## Hf5RhCo4 in P4/mmm
PBEsol+DMFT results
maximum PM-phase persistent d-shell moment: 0.454 μB
largest instantaneous d-shell moment m_inst: 1.480 μB
effective mass enhancement: 1.530

## Ti3AsO2 in P-3m1, No. 164
PBEsol+DMFT results
maximum PM-phase persistent d-shell moment: 0.297 μB
largest instantaneous d-shell moment m_inst: 1.589 μB
effective mass enhancement: 1.374

## RuMn in P4/mmm, No. 123
PBEsol+DMFT results
maximum PM-phase persistent d-shell moment: 1.397 μB
largest instantaneous d-shell moment m_inst: 2.470 μB
effective mass enhancement: 2.529

## Co8Rh3 in C2/m
PBEsol+DMFT results
maximum PM-phase persistent d-shell moment: 0.739 μB
largest instantaneous d-shell moment m_inst: 1.641 μB
effective mass enhancement: 2.036